Computed values

## a-Hf₂Si₂O₅N₂, reaction Hf-N + H2 → Hf-H + H-N of one molecule with one Hf-N bond, at one 2.05 Å bond picked for a low product, with the attacked Hf bonded to 3 N and 3 O, and the leaving N to 1 Si and 2 Hf at angles of 116° and 130° to the bond, at the transition state
r²SCAN+rVV10 results
remark: a learned potential made the glass; the attacked bond doesn't fully break
imaginary frequency ν‡ with the rest of the glass network frozen: 390 cm⁻¹
Hf···N separation of the attacked centre and the leaving atom: 2.15 Å
distance of the molecule's attacking hydrogen atom from the attacked hafnium atom: 2.18 Å
H–H separation between the attacking and transferring atoms of the molecule: 0.88 Å
d(N_leaving–H_transferred): 1.53 Å

## borophosphosilicate glass with three B and two P to 14 Si (modelled as Si28B6P4O75), reaction P-O + CH3OH → P-OCH3 + H-O of one molecule with one P-O bond, at one 1.57 Å bond picked for a low product, with the attacked P bonded to 4 O, and the leaving O to 1 P and 1 Si at an angle of 151° to the bond, at the transition state
r²SCAN+rVV10 results
remark: the glass is a bond-switching model; the highest of 2 saddles; the H passes by way of another atom; a higher saddle may lie on the way
imaginary frequency ν‡ with the rest of the glass network frozen: 942 cm⁻¹
P···O separation of the attacked centre and the leaving atom: 1.59 Å
d(P–O) between the attacked atom and the O from the molecule: 2.04 Å
internuclear distance r from the transferred H to the O of the attacking molecule: 1.29 Å
d(O_leaving–H_transferred): 3.21 Å

## a-Nb₂O₅, reaction Nb-O + H2S → Nb-SH + H-O of one molecule with one Nb-O bond, at one 1.83 Å bond picked for a low product, with the attacked Nb bonded to 5 O, and the leaving O to 2 Nb at an angle of 109° to the bond, at the transition state
r²SCAN+rVV10 results
remark: a learned potential made the glass; the attacked bond doesn't fully break
imaginary frequency ν‡ with the rest of the glass network frozen: 831 cm⁻¹
Nb···O separation of the attacked centre and the leaving atom: 1.92 Å
d(Nb–S) between the attacked atom and the S from the molecule: 2.73 Å
internuclear distance r from the transferred H to the S of the attacking molecule: 1.51 Å
d(O_leaving–H_transferred): 1.35 Å

## H-containing amorphous SiBCN (8 at.% H, simulated as Si₂₈B₂₄N₅₄C₈H₁₀), reaction B-C + CH3OH → B-OCH3 + H-C of one molecule with one B-C bond, at one 1.55 Å bond picked as typical, with the attacked B bonded to 2 N and 1 C, and the leaving C to 2 B and 2 Si at angles of 99°, 111° and 118° to the bond, at the transition state
r²SCAN+rVV10 results
remark: the glass is a bond-switching model
imaginary frequency ν‡ with the rest of the glass network frozen: 1157 cm⁻¹
B···C separation of the attacked centre and the leaving atom: 1.83 Å
d(B–O) between the attacked atom and the O from the molecule: 1.55 Å
internuclear distance r from the transferred H to the O of the attacking molecule: 1.34 Å
d(C_leaving–H_transferred): 1.33 Å